Simulation summary

| Crystal | Symmetry | Functional | Remark | Result |
|---|---|---|---|---|
| Pb$_4$SnS$_3$Se$_2$ | I4/mmm | LAK | doubtful: it includes the strain energy of another functional's geometry | heat of formation -0.65 eV/atom |
| WTiTa$_2$O$_8$ | Cm | PET-OMat-S (machine-learned potential) | - | frequency of the lowest Γ-point optical mode (negative values denote imaginary frequencies) 76.90 cm-1 |